Relaxed structures from a DFT study of Be on Si's site next to N on C's site in SiC (P63mc)

They can include metastable forms and reference structures, such as a clean host or a free molecule. Learned potentials proposed many of the starting structures, and made any amorphous part.

A periodic cell (BeC199NSi199, net moment 1 μB), relaxed in DD-r2SCAN (15.1% exact exchange):
400
Lattice="15.3472 0 0 -7.6736 13.2911 0 0 0 20.0951" pbc="T T T"
Si -0.001 0.002 0.003
Si 3.069 0.001 0.002
Si 6.138 0.001 0.001
Si 9.208 0.001 0.001
Si 12.277 0.001 0.002
Si -1.535 2.658 0.002
Si 1.534 2.658 0.002
Si 4.603 2.658 0.002
Si 7.673 2.658 0.001
Si 10.743 2.658 0.002
Si -3.07 5.316 0
Si -0.001 5.316 0
Si 3.069 5.316 0
Si 6.138 5.317 0
Si 9.208 5.317 0
Si -4.605 7.975 -0.001
Si 4.604 7.975 -0.001
Si 7.673 7.975 0
Si -6.139 10.634 0.001
Si -3.07 10.634 0
Si -0.001 10.633 -0.001
Si 3.069 10.634 0
Si 6.138 10.634 0.001
C -0.001 0.003 1.886
C 3.068 0.002 1.885
C 6.138 0.001 1.884
C 9.208 0.001 1.884
C 12.278 0.002 1.885
C -1.535 2.659 1.884
C 1.534 2.659 1.884
C 4.603 2.659 1.885
C 7.673 2.659 1.884
C 10.743 2.659 1.885
C -3.07 5.317 1.883
C -0.001 5.316 1.884
C 3.069 5.317 1.883
C 6.138 5.317 1.884
C 9.208 5.317 1.884
C -4.605 7.976 1.883
C -1.536 7.976 1.881
C 1.535 7.976 1.881
C 4.604 7.976 1.883
C 7.673 7.976 1.884
C -6.14 10.635 1.884
C -3.07 10.634 1.884
C -0.001 10.633 1.884
C 3.069 10.634 1.884
C 6.138 10.635 1.884
Si -0.001 1.776 2.523
Si 3.066 1.775 2.52
Si 6.137 1.773 2.514
Si 9.209 1.773 2.514
Si 12.28 1.775 2.52
Si -1.537 4.428 2.514
Si 1.536 4.428 2.514
Si 4.604 4.43 2.513
Si 7.673 4.431 2.513
Si 10.742 4.43 2.513
Si -3.071 7.089 2.511
Si -0.001 7.09 2.505
Si 3.069 7.089 2.511
Si 6.139 7.089 2.512
Si 9.208 7.089 2.512
Si -4.605 9.748 2.512
Si -1.536 9.748 2.512
Si 1.535 9.748 2.512
Si 4.604 9.748 2.512
Si 7.673 9.748 2.513
Si -6.14 12.408 2.515
Si -3.071 12.407 2.514
Si -0.001 12.406 2.513
Si 3.07 12.407 2.514
Si 6.139 12.408 2.515
C -0.001 1.777 4.409
C 3.064 1.778 4.407
C 6.137 1.773 4.404
C 9.209 1.773 4.404
C 12.283 1.778 4.407
C -1.537 4.43 4.401
C 1.536 4.43 4.401
C 4.604 4.431 4.403
C 7.673 4.431 4.403
C 10.742 4.431 4.403
C -3.071 7.089 4.402
C -0.001 7.095 4.395
C 3.07 7.089 4.402
C 6.139 7.09 4.402
C 9.207 7.09 4.402
C -4.606 9.748 4.403
C -1.536 9.747 4.403
C 1.535 9.747 4.403
C 4.604 9.748 4.403
C 7.673 9.748 4.403
C -6.14 12.407 4.404
C -3.071 12.407 4.404
C -0.001 12.405 4.404
C 3.07 12.407 4.404
C 6.139 12.407 4.404
Si -0.001 0.008 5.026
Si 3.066 0.007 5.026
Si 6.137 0.001 5.024
Si 9.209 0.001 5.024
Si 12.28 0.007 5.026
Si 4.599 2.659 5.028
Si 7.673 2.659 5.024
Si 10.747 2.659 5.028
Si -3.069 5.316 5.022
Si -0.001 5.307 5.002
Si 3.068 5.316 5.022
Si 6.138 5.317 5.023
Si 9.208 5.317 5.023
Si -4.606 7.976 5.022
Si -1.537 7.973 5.02
Si 1.536 7.973 5.02
Si 4.605 7.976 5.022
Si 7.673 7.976 5.023
Si -6.14 10.637 5.023
Si -3.072 10.635 5.023
Si -0.001 10.633 5.023
Si 3.071 10.635 5.023
Si 6.139 10.637 5.023
Si -1.524 2.665 5.064
Si 1.523 2.665 5.064
C -0.001 0.007 6.909
C 3.067 0.003 6.911
C 6.138 0 6.909
C 9.208 0 6.909
C 12.28 0.003 6.911
C -1.531 2.678 6.927
C 1.53 2.678 6.927
C 4.605 2.663 6.912
C 7.673 2.66 6.909
C 10.741 2.663 6.912
C 3.078 5.315 6.907
C 6.141 5.318 6.908
C 9.205 5.318 6.908
C 12.268 5.315 6.907
C -0.001 5.448 6.856
C -1.538 7.976 6.907
C 1.537 7.976 6.907
C 4.607 7.975 6.908
C 7.673 7.976 6.908
C 10.74 7.975 6.908
C -6.141 10.636 6.908
C -3.071 10.634 6.908
C -0.001 10.631 6.908
C 3.07 10.634 6.908
C 6.14 10.636 6.908
Si 1.527 0.918 7.526
Si 4.601 0.891 7.533
Si 7.673 0.887 7.534
Si 10.745 0.891 7.533
Si 13.819 0.918 7.526
Si 3.045 3.535 7.529
Si 6.136 3.544 7.534
Si 9.21 3.544 7.534
Si 12.301 3.535 7.529
Si -1.557 6.19 7.538
Si 1.556 6.19 7.538
Si 4.608 6.201 7.534
Si 7.673 6.204 7.535
Si 10.738 6.201 7.534
Si -3.076 8.862 7.536
Si -0.001 8.857 7.535
Si 3.075 8.862 7.536
Si 6.14 8.864 7.535
Si 9.206 8.864 7.535
Si -4.609 11.525 7.535
Si -1.536 11.52 7.535
Si 1.535 11.52 7.535
Si 4.608 11.525 7.535
Si 7.673 11.529 7.533
Be -0.001 3.343 7.606
C 1.52 0.905 9.425
C 4.601 0.888 9.426
C 7.673 0.886 9.426
C 10.745 0.888 9.426
C 13.826 0.905 9.425
C 3.048 3.548 9.428
C 6.133 3.545 9.427
C 9.213 3.545 9.427
C 12.298 3.548 9.428
C -1.529 6.174 9.425
C 1.528 6.174 9.425
C 4.603 6.202 9.426
C 7.673 6.203 9.426
C 10.743 6.202 9.426
C -3.068 8.854 9.426
C -0.001 8.854 9.425
C 3.067 8.854 9.426
C 6.138 8.862 9.426
C 9.208 8.862 9.426
C -4.608 11.523 9.426
C -1.536 11.518 9.426
C 1.534 11.518 9.426
C 4.607 11.523 9.426
C 7.673 11.522 9.426
N -0.001 3.534 9.48
Si -0.001 0 10.047
Si 3.064 0.008 10.045
Si 6.137 0.001 10.045
Si 9.209 0.001 10.045
Si 12.282 0.008 10.045
Si -1.525 2.664 10.043
Si 1.524 2.664 10.043
Si 4.596 2.658 10.046
Si 7.673 2.658 10.046
Si 10.75 2.658 10.046
Si -0.001 5.291 10.036
Si 6.139 5.316 10.047
Si 9.207 5.316 10.047
Si -1.532 7.965 10.046
Si 1.53 7.965 10.046
Si 4.605 7.974 10.047
Si 7.673 7.975 10.047
Si 10.741 7.974 10.047
Si -6.14 10.634 10.047
Si -3.071 10.633 10.046
Si -0.001 10.631 10.045
Si 3.069 10.633 10.046
Si 6.139 10.634 10.047
Si 3.074 5.313 10.051
Si 12.272 5.313 10.051
C -0.001 0 11.932
C 3.067 0.001 11.929
C 6.138 0 11.93
C 9.208 0 11.93
C 12.279 0.001 11.929
C -1.527 2.662 11.921
C 1.526 2.662 11.921
C 4.602 2.659 11.93
C 7.673 2.658 11.931
C 10.744 2.659 11.93
C -0.001 5.303 11.915
C 3.07 5.316 11.933
C 6.139 5.316 11.932
C 9.208 5.316 11.932
C 12.276 5.316 11.933
C -4.605 7.974 11.931
C -1.535 7.97 11.928
C 1.534 7.97 11.928
C 4.604 7.974 11.931
C 7.673 7.975 11.931
C -6.14 10.633 11.931
C -3.07 10.632 11.93
C -0.001 10.631 11.929
C 3.069 10.632 11.93
C 6.139 10.633 11.931
Si -0.001 1.769 12.561
Si 3.068 1.773 12.555
Si 6.138 1.772 12.558
Si 9.208 1.772 12.558
Si 12.278 1.773 12.555
Si -1.538 4.43 12.561
Si 1.537 4.43 12.561
Si 4.605 4.43 12.561
Si 7.673 4.43 12.56
Si 10.741 4.43 12.561
Si -3.072 7.088 12.56
Si -0.001 7.084 12.553
Si 3.071 7.088 12.56
Si 6.139 7.088 12.56
Si 9.207 7.088 12.56
Si -4.605 9.747 12.56
Si -1.535 9.745 12.557
Si 1.534 9.745 12.557
Si 4.604 9.747 12.56
Si 7.673 9.747 12.56
Si -6.14 12.404 12.56
Si -3.071 12.405 12.558
Si -0.001 12.404 12.558
Si 3.069 12.405 12.558
Si 6.139 12.404 12.56
C -0.001 1.772 14.449
C 3.066 1.773 14.446
C 6.138 1.772 14.449
C 9.208 1.772 14.449
C 12.28 1.773 14.446
C -1.535 4.43 14.448
C 1.534 4.43 14.448
C 7.673 4.43 14.45
C -3.07 7.088 14.449
C -0.001 7.084 14.443
C 3.069 7.088 14.449
C -4.605 9.747 14.449
C -1.535 9.745 14.447
C 1.534 9.745 14.447
C 4.604 9.747 14.449
C -6.14 12.405 14.45
C -3.071 12.405 14.448
C -0.001 12.404 14.448
C 3.069 12.405 14.448
C 6.139 12.405 14.45
C 4.604 4.43 14.45
C 10.742 4.43 14.45
C 6.139 7.088 14.45
C 9.208 7.088 14.45
C 7.673 9.747 14.45
Si -0.001 -0.001 15.072
Si 3.068 0 15.07
Si 6.138 0 15.07
Si 9.208 0 15.07
Si 12.278 0 15.07
Si -1.535 2.658 15.072
Si 1.534 2.658 15.072
Si 4.603 2.658 15.07
Si 7.673 2.658 15.071
Si 10.743 2.658 15.07
Si -3.071 5.316 15.071
Si -0.001 5.315 15.071
Si 3.07 5.316 15.071
Si 6.139 5.316 15.072
Si 9.207 5.316 15.072
Si -4.605 7.975 15.071
Si -1.535 7.973 15.069
Si 1.534 7.973 15.069
Si 4.604 7.975 15.071
Si 7.673 7.975 15.072
Si -6.14 10.633 15.072
Si -3.07 10.633 15.07
Si -0.001 10.632 15.069
Si 3.069 10.633 15.07
Si 6.138 10.633 15.072
C -0.001 0.001 16.955
C 3.069 0.001 16.954
C 6.138 0 16.954
C 9.208 0 16.954
C 12.277 0.001 16.954
C -1.535 2.658 16.954
C 1.534 2.658 16.954
C 4.603 2.658 16.954
C 7.673 2.658 16.955
C 10.743 2.658 16.954
C -3.07 5.316 16.954
C -0.001 5.316 16.954
C 3.069 5.316 16.954
C 6.138 5.316 16.955
C 9.208 5.316 16.955
C -4.605 7.975 16.955
C -1.535 7.974 16.953
C 1.534 7.974 16.953
C 4.604 7.975 16.955
C 7.673 7.975 16.955
C -6.139 10.633 16.955
C -3.07 10.633 16.954
C -0.001 10.633 16.953
C 3.069 10.633 16.954
C 6.138 10.633 16.955
Si 1.534 0.886 17.584
Si 4.604 0.886 17.584
Si 7.673 0.886 17.584
Si 10.742 0.886 17.584
Si 13.812 0.886 17.584
Si -0.001 3.544 17.584
Si 3.069 3.544 17.584
Si 6.138 3.544 17.584
Si 9.208 3.544 17.584
Si 12.277 3.544 17.584
Si -1.535 6.202 17.583
Si 1.534 6.202 17.583
Si 4.604 6.203 17.584
Si 7.673 6.203 17.584
Si 10.742 6.203 17.584
Si -3.07 8.861 17.583
Si -0.001 8.861 17.583
Si 3.069 8.861 17.583
Si 6.138 8.861 17.584
Si 9.208 8.861 17.584
Si -4.605 11.52 17.584
Si -1.535 11.519 17.583
Si 1.534 11.519 17.583
Si 4.603 11.52 17.584
Si 7.673 11.52 17.585
C 1.534 0.887 19.474
C 4.604 0.887 19.474
C 7.673 0.886 19.474
C 10.743 0.887 19.474
C 13.812 0.887 19.474
C -0.001 3.544 19.473
C 3.069 3.544 19.474
C 6.138 3.544 19.474
C 9.208 3.544 19.474
C 12.277 3.544 19.474
C -1.535 6.203 19.473
C 1.534 6.203 19.473
C 4.604 6.203 19.473
C 7.673 6.203 19.474
C 10.743 6.203 19.473
C -3.07 8.862 19.472
C -0.001 8.861 19.472
C 3.069 8.862 19.472
C 6.138 8.862 19.474
C 9.208 8.862 19.474
C -4.605 11.52 19.474
C -1.535 11.519 19.473
C 1.534 11.519 19.473
C 4.603 11.52 19.474
C 7.673 11.52 19.474
Si -1.536 7.975 20.093
Si 1.535 7.975 20.093

A periodic cell (BeC199NSi199, charge -1), relaxed in DD-r2SCAN (15.1% exact exchange):
400
Lattice="15.3472 0 0 -7.6736 13.2911 0 0 0 20.0951" pbc="T T T"
Si 0 0.002 0.004
Si 3.069 0.001 0.002
Si 6.138 0 0.001
Si 9.208 0 0.001
Si 12.278 0.001 0.002
Si -1.534 2.659 0.006
Si 1.534 2.659 0.006
Si 4.603 2.659 0.002
Si 7.673 2.659 0.001
Si 10.744 2.659 0.002
Si -3.069 5.316 0.004
Si 0 5.316 0.006
Si 3.068 5.316 0.004
Si 6.138 5.316 0.001
Si 9.208 5.316 0.001
Si -4.604 7.975 0.001
Si -1.535 7.974 0.002
Si 1.534 7.974 0.002
Si 4.603 7.975 0.001
Si 7.673 7.975 0.001
Si -6.139 10.634 0.001
Si -3.07 10.633 0.001
Si 0 10.633 0.001
Si 3.069 10.633 0.001
Si 6.139 10.634 0.001
C 0 0.002 1.885
C 3.069 0.001 1.883
C 6.138 0 1.884
C 9.208 0 1.884
C 12.278 0.001 1.883
C -1.534 2.659 1.885
C 1.534 2.659 1.885
C 4.603 2.658 1.883
C 7.673 2.658 1.884
C 10.743 2.658 1.883
C -3.068 5.316 1.885
C 0 5.316 1.885
C 3.068 5.316 1.885
C 6.138 5.316 1.884
C 9.208 5.316 1.884
C -4.604 7.975 1.884
C -1.535 7.975 1.883
C 1.534 7.975 1.883
C 4.604 7.975 1.884
C 7.673 7.975 1.883
C -6.139 10.633 1.884
C -3.07 10.633 1.884
C 0 10.633 1.884
C 3.069 10.633 1.884
C 6.139 10.633 1.884
Si 0 1.776 2.526
Si 3.066 1.774 2.521
Si 6.137 1.773 2.515
Si 9.209 1.773 2.515
Si 12.28 1.774 2.521
Si -1.532 4.429 2.526
Si 1.532 4.429 2.526
Si 4.602 4.43 2.516
Si 7.673 4.431 2.514
Si 10.745 4.43 2.516
Si -3.068 7.087 2.516
Si 0 7.086 2.521
Si 3.068 7.087 2.516
Si 6.138 7.088 2.514
Si 9.209 7.088 2.514
Si -4.604 9.747 2.514
Si -1.535 9.745 2.515
Si 1.534 9.745 2.515
Si 4.604 9.747 2.514
Si 7.673 9.748 2.514
Si -6.14 12.407 2.516
Si -3.071 12.406 2.515
Si 0 12.405 2.514
Si 3.071 12.406 2.515
Si 6.139 12.407 2.516
C 0 1.774 4.407
C 3.067 1.773 4.402
C 6.138 1.773 4.404
C 9.208 1.773 4.404
C 12.279 1.773 4.402
C -1.533 4.43 4.407
C 1.533 4.43 4.407
C 4.604 4.431 4.403
C 7.673 4.431 4.403
C 10.743 4.431 4.403
C -3.07 7.089 4.403
C 0 7.087 4.402
C 3.069 7.089 4.403
C 6.139 7.089 4.402
C 9.208 7.089 4.402
C -4.605 9.747 4.403
C -1.536 9.746 4.404
C 1.535 9.746 4.404
C 4.604 9.747 4.403
C 7.673 9.747 4.402
C -6.139 12.405 4.403
C -3.071 12.405 4.404
C 0 12.405 4.403
C 3.07 12.405 4.404
C 6.139 12.405 4.403
Si 0 0.009 5.028
Si 3.067 0.006 5.029
Si 6.137 0.001 5.024
Si 9.209 0.001 5.024
Si 12.28 0.006 5.029
Si 4.598 2.657 5.029
Si 7.673 2.658 5.025
Si 10.749 2.657 5.029
Si -3.062 5.312 5.028
Si 3.062 5.312 5.028
Si 6.136 5.315 5.024
Si 9.21 5.315 5.024
Si -4.602 7.973 5.024
Si -1.531 7.97 5.029
Si 1.53 7.97 5.029
Si 4.601 7.973 5.024
Si 7.673 7.975 5.024
Si -6.139 10.636 5.024
Si -3.07 10.633 5.025
Si 0 10.632 5.024
Si 3.069 10.633 5.025
Si 6.139 10.636 5.024
Si -1.528 2.663 5.069
Si 1.527 2.663 5.069
Si 0 5.308 5.069
C 0 0.001 6.908
C 6.138 0.001 6.908
C 9.209 0.001 6.908
C 1.536 2.658 6.917
C 4.605 2.663 6.912
C 7.673 2.661 6.91
C 10.742 2.663 6.912
C 13.811 2.658 6.917
C -3.069 5.316 6.908
C 0 5.318 6.917
C 3.069 5.316 6.908
C 6.138 5.318 6.908
C 9.208 5.318 6.908
C -4.605 7.974 6.908
C -1.539 7.974 6.912
C 1.539 7.974 6.912
C 4.605 7.974 6.908
C 7.673 7.975 6.908
C -6.14 10.633 6.908
C -3.072 10.632 6.91
C 0 10.632 6.908
C 3.071 10.632 6.91
C 6.14 10.633 6.908
C -4.608 13.288 6.912
C 4.607 13.288 6.912
Be 0 3.545 7.432
Si 1.524 0.927 7.518
Si 4.597 0.89 7.53
Si 7.673 0.887 7.533
Si 10.75 0.89 7.53
Si 13.822 0.927 7.518
Si 3.029 3.533 7.518
Si 6.133 3.544 7.532
Si 9.213 3.544 7.532
Si 12.318 3.533 7.518
Si -1.505 6.174 7.518
Si 1.504 6.174 7.518
Si 4.595 6.198 7.531
Si 7.673 6.202 7.533
Si 10.751 6.198 7.531
Si -3.066 8.857 7.532
Si 0 8.853 7.53
Si 3.066 8.857 7.532
Si 6.138 8.861 7.533
Si 9.209 8.861 7.533
Si -4.606 11.524 7.532
Si -1.536 11.519 7.533
Si 1.535 11.519 7.533
Si 4.606 11.524 7.532
Si 7.673 11.529 7.531
C 1.518 0.907 9.424
C 4.6 0.889 9.425
C 7.673 0.887 9.425
C 10.747 0.889 9.425
C 13.828 0.907 9.424
C 3.043 3.548 9.424
C 6.132 3.545 9.426
C 9.214 3.545 9.426
C 12.304 3.548 9.424
C -1.525 6.178 9.424
C 1.524 6.178 9.424
C 4.602 6.202 9.425
C 7.673 6.202 9.426
C 10.745 6.202 9.425
C -3.067 8.855 9.426
C 0 8.856 9.425
C 3.067 8.855 9.426
C 6.138 8.861 9.426
C 9.208 8.861 9.426
C -4.608 11.524 9.426
C -1.535 11.519 9.425
C 1.535 11.519 9.425
C 4.608 11.524 9.426
C 7.673 11.521 9.425
N 0 3.545 9.536
Si 0 0.004 10.041
Si 3.06 0.012 10.04
Si 6.136 0.002 10.042
Si 9.211 0.002 10.042
Si 12.287 0.012 10.04
Si -1.509 2.673 10.035
Si 1.508 2.673 10.035
Si 4.589 2.661 10.04
Si 7.673 2.66 10.043
Si 10.758 2.661 10.04
Si -3.066 5.315 10.041
Si 0 5.287 10.035
Si 3.066 5.315 10.041
Si 6.136 5.317 10.043
Si 9.21 5.317 10.043
Si -4.603 7.973 10.043
Si -1.53 7.961 10.04
Si 1.529 7.961 10.04
Si 4.603 7.973 10.043
Si 7.673 7.975 10.044
Si -6.14 10.635 10.043
Si -3.071 10.632 10.043
Si 0 10.63 10.042
Si 3.07 10.632 10.043
Si 6.14 10.635 10.043
C 0 0 11.93
C 3.067 0.002 11.929
C 6.138 0.001 11.929
C 9.209 0.001 11.929
C 12.28 0.002 11.929
C -1.53 2.661 11.924
C 1.529 2.661 11.924
C 4.601 2.659 11.929
C 7.673 2.659 11.93
C 10.745 2.659 11.929
C -3.07 5.317 11.93
C 0 5.311 11.924
C 3.069 5.317 11.93
C 6.138 5.317 11.931
C 9.208 5.317 11.931
C -4.604 7.975 11.931
C -1.535 7.972 11.929
C 1.534 7.972 11.929
C 4.604 7.975 11.931
C 7.673 7.975 11.931
C -6.139 10.633 11.931
C -3.07 10.633 11.93
C 0 10.632 11.929
C 3.07 10.633 11.93
C 6.139 10.633 11.931
Si 0 1.772 12.558
Si 3.066 1.774 12.554
Si 6.137 1.773 12.555
Si 9.21 1.773 12.555
Si 12.281 1.774 12.554
Si -1.535 4.431 12.558
Si 1.535 4.431 12.558
Si 4.603 4.431 12.557
Si 7.673 4.431 12.557
Si 10.744 4.431 12.557
Si -3.07 7.088 12.557
Si 0 7.085 12.554
Si 3.069 7.088 12.557
Si 6.138 7.089 12.558
Si 9.208 7.089 12.558
Si -4.605 9.747 12.557
Si -1.535 9.745 12.555
Si 1.534 9.745 12.555
Si 4.604 9.747 12.557
Si 7.673 9.747 12.558
Si -6.14 12.406 12.557
Si -3.071 12.406 12.555
Si 0 12.405 12.555
Si 3.071 12.406 12.555
Si 6.139 12.406 12.557
C 0 1.772 14.45
C 3.067 1.773 14.447
C 6.138 1.773 14.447
C 9.209 1.773 14.447
C 12.279 1.773 14.447
C -1.535 4.431 14.45
C 1.534 4.431 14.45
C 4.604 4.431 14.449
C 7.673 4.431 14.449
C 10.743 4.431 14.449
C -3.07 7.089 14.449
C 0 7.087 14.447
C 3.069 7.089 14.449
C 6.139 7.089 14.449
C 9.208 7.089 14.449
C -4.605 9.747 14.449
C -1.535 9.746 14.447
C 1.534 9.746 14.447
C 4.604 9.747 14.449
C 7.673 9.747 14.449
C -6.139 12.405 14.449
C -3.07 12.406 14.447
C 0 12.405 14.448
C 3.07 12.406 14.447
C 6.139 12.405 14.449
Si 0 0 15.07
Si 3.069 0.001 15.069
Si 6.138 0 15.068
Si 9.208 0 15.068
Si 12.278 0.001 15.069
Si -1.535 2.659 15.071
Si 1.534 2.659 15.071
Si 4.603 2.659 15.069
Si 7.673 2.658 15.069
Si 10.744 2.659 15.069
Si -3.07 5.317 15.07
Si 0 5.316 15.071
Si 3.069 5.317 15.07
Si 6.138 5.317 15.07
Si 9.208 5.317 15.07
Si -4.604 7.975 15.07
Si -1.535 7.974 15.069
Si 1.534 7.974 15.069
Si 4.604 7.975 15.07
Si 7.673 7.975 15.07
Si -6.139 10.633 15.07
Si -3.07 10.633 15.069
Si 0 10.633 15.068
Si 3.069 10.633 15.069
Si 6.139 10.633 15.07
C 0 0 16.954
C 3.069 0.001 16.954
C 6.139 0 16.953
C 9.208 0 16.953
C 12.278 0.001 16.953
C -1.535 2.659 16.954
C 1.534 2.659 16.954
C 4.603 2.658 16.954
C 7.673 2.658 16.953
C 10.743 2.658 16.953
C -3.07 5.317 16.954
C 0 5.317 16.954
C 3.069 5.317 16.954
C 6.139 5.317 16.954
C 9.208 5.317 16.954
C -4.604 7.975 16.954
C -1.535 7.975 16.953
C 1.534 7.975 16.954
C 4.604 7.975 16.954
C 7.673 7.975 16.955
C -6.139 10.633 16.954
C -3.07 10.633 16.953
C 0 10.633 16.953
C 3.069 10.633 16.953
C 6.139 10.633 16.954
Si 1.534 0.887 17.585
Si 4.604 0.886 17.584
Si 7.673 0.886 17.583
Si 10.743 0.886 17.584
Si 13.812 0.887 17.585
Si 0 3.545 17.586
Si 3.069 3.544 17.585
Si 6.138 3.544 17.584
Si 9.208 3.544 17.584
Si 12.278 3.544 17.585
Si -1.535 6.202 17.585
Si 1.534 6.202 17.585
Si 4.603 6.203 17.585
Si 7.673 6.203 17.584
Si 10.743 6.203 17.585
Si -3.069 8.861 17.584
Si 0 8.861 17.584
Si 3.069 8.861 17.584
Si 6.138 8.861 17.584
Si 9.208 8.861 17.584
Si -4.604 11.519 17.584
Si -1.535 11.519 17.583
Si 1.534 11.519 17.583
Si 4.604 11.519 17.584
Si 7.673 11.52 17.585
C 1.534 0.887 19.474
C 4.604 0.886 19.473
C 7.673 0.886 19.473
C 10.743 0.886 19.473
C 13.812 0.887 19.474
C 0 3.545 19.474
C 3.069 3.544 19.474
C 6.139 3.544 19.473
C 9.208 3.544 19.473
C 12.278 3.544 19.474
C -1.535 6.203 19.474
C 1.534 6.203 19.474
C 4.603 6.202 19.474
C 7.673 6.203 19.473
C 10.743 6.202 19.474
C -3.07 8.861 19.473
C 0 8.861 19.473
C 3.069 8.861 19.473
C 6.138 8.861 19.473
C 9.208 8.861 19.473
C -4.604 11.519 19.473
C -1.535 11.519 19.473
C 1.534 11.519 19.473
C 4.604 11.519 19.473
C 7.673 11.52 19.474
